Calculated properties

1. H2O2 on H-terminated Si(111), all top-layer Si dangling bonds capped by H, coverage 0.87 per nm², reacted: split into 2 × OH (on Si), 1 O-O bond opened: RPBE-D3//r2SCAN+rVV10 (remark: not checked against measurements; other products may be lower) reactive adsorption energy E_ads vs. gas-phase adsorbate (more negative = stronger binding) -3.72 eV
2. WCl5 adsorbed on non-crystalline SiO2 after drying, with strained, exposed Si atoms and 1.4 free OH per square nanometre, coverage 0.69 per nm², reacted: its W on 1 O, 1 of its Cl on 1 Si, inserted into a surface bond, and in the surface 1 Si-O bond opened: HSE06-D3//r2SCAN+rVV10 (remark: the same calculation in r2SCAN+rVV10 missed its lab check; one small patch, and a learned potential made the glass; the surface is metastable, as it has a lower form; other products may be lower) reactive adsorption energy E_ads vs. gas-phase adsorbate (more negative = stronger binding) -2.32 eV
3. Si(OEt)4 adsorbed on bare rutile SnO2(110), coverage 0.78 per nm², reacted: split into SiC6H15O3 (on O and Sn) and C2H5O (on Sn), 1 Si-O bond opened: HSE06-D3//r2SCAN+rVV10 (remark: not checked against measurements; depends on the slab's thickness; other products may be lower) reactive adsorption energy E_ads vs. gas-phase adsorbate (more negative = stronger binding) -3.73 eV
4. AlEt3 adsorbed on Si0.5Ge0.5(100)-(2×1), with one H on each dimer atom, coverage 0.82 per nm², reacted: split into AlC4H10 (on Ge) and C2H5 (on Si), 1 Al-C bond opened: RPBE-D3//r2SCAN+rVV10 (remark: not checked against measurements; one random arrangement of the alloy; counts from the monomer, though the vapour can be largely dimers; other products may be lower) reactive adsorption energy E_ads vs. gas-phase adsorbate (more negative = stronger binding) -0.90 eV
5. atomic F adsorbed on θ-TaN(0001), with a full layer of NH in the places of the next N, coverage 1.12 per nm², reacted: HF (with H from the surface, unbound): RPBE (remark: not checked against measurements; an idealized termination; other products may be lower) reactive adsorption energy E_ads vs. gas-phase adsorbate (more negative = stronger binding) -3.37 eV
6. SiMe2Cl2 adsorbed on amorphous HfO2 with 6.7 OH per nm², coverage 0.84 per nm², reacted: split into SiC2H6Cl (on O) and Cl (on Hf), 1 Si-Cl bond opened: rev-vdW-DF2//r2SCAN+rVV10 (remark: not checked against measurements; one small patch, and a learned potential made the glass; other products may be lower) reactive adsorption energy E_ads vs. gas-phase adsorbate (more negative = stronger binding) -1.63 eV
7. SiH2Cl2 adsorbed on hydroxylated wurtzite ZnO(10-10), with 3.0 terminal OH, 3.0 bridging OH and 3.0 H2O per nm², coverage 0.75 per nm², reacted: split into SiOH3Cl (with OH from the surface, unbound) and Cl (on Zn), 1 Si-Cl bond opened: ωB97M-V//r2SCAN+rVV10 (remark: not checked against measurements; other products may be lower) reactive adsorption energy E_ads vs. gas-phase adsorbate (more negative = stronger binding) -1.65 eV
8. ClF3 adsorbed on bare bixbyite In2O3(111), coverage 0.56 per nm², reacted: split into F2Cl (on In and O) and F (on In), 1 Cl-F bond opened: HSE06-D3//r2SCAN+rVV10 (remark: not checked against measurements; other products may be lower) reactive adsorption energy E_ads vs. gas-phase adsorbate (more negative = stronger binding) -4.00 eV
9. SiH2 adsorbate on a fluorinated α-Al2O3(0001) slab, 15.3 bridging F atoms/nm², coverage 0.73 per nm², reacted: SiH2F (with F from the surface, on Al): RPBE-D3//r2SCAN+rVV10 (remark: not checked against measurements; other products may be lower) reactive adsorption energy E_ads vs. gas-phase adsorbate (more negative = stronger binding) -0.60 eV
10. MeNH2 adsorbed on hydroxylated anatase TiO2(001), with 4.7 terminal OH per nm², coverage 0.78 per nm², reacted: CH6N (with H from the surface, unbound): RPBE-D3//r2SCAN+rVV10 (remark: not checked against measurements; the real surface's reconstruction is left out; other products may be lower) reactive adsorption energy E_ads vs. gas-phase adsorbate (more negative = stronger binding) -1.12 eV
11. AlMe2Cl adsorbed on bare amorphous InGaZnO4, coverage 0.86 per nm², reacted: split into AlCH3Cl (on O) and CH3 (on O), 1 Al-C bond opened: rev-vdW-DF2//r2SCAN+rVV10 (remark: not checked against measurements; one small patch, and a learned potential made the glass; counts from the monomer, though the vapour can be largely dimers; other products may be lower) reactive adsorption energy E_ads vs. gas-phase adsorbate (more negative = stronger binding) -3.60 eV
12. Zr(NMe2)4 adsorbed on Ge(100)-(2×1), with one Cl on each dimer atom, coverage 0.78 per nm², reacted: ZrC8H24N4Cl (with Cl from the surface, on Ge): HSE06-D3//r2SCAN+rVV10 (remark: not checked against measurements; other products may be lower) reactive adsorption energy E_ads vs. gas-phase adsorbate (more negative = stronger binding) -1.41 eV